formula	symmetry	method	high-frequency edge of the phonon DOS [cm⁻¹]	ωLO,max at Γ [cm⁻¹]	mean phonon frequency [cm⁻¹]	Debye temperature from the mean phonon frequency [K]	width of the largest phonon bandgap [cm⁻¹]	zero-point vibrational energy (ZPVE) [meV per atom]
K3Bi3HfSe8	R-3m, no. 166	r²SCAN+rVV10	204	204	113	217	0	21.0
MgIrF6	P312, no. 149	DFT-r2SCAN	651	651	303	581	33	56.3